With DFT (LDA), we obtain for In substituting for Sn in MgSnPAs (I212121) (1 in 8) a calculated largest eigenvalue gap in the neighborhood of the Fermi level of 0.752 eV and a calculated ε(lowest unoccupied) − ε(highest occupied) of 0.000 eV. With DFT-PBEsol, we obtain for Pd₆CuZn₂ (Fmmm, no. 69) a Debye characteristic temperature from elastic data of 318.3 K.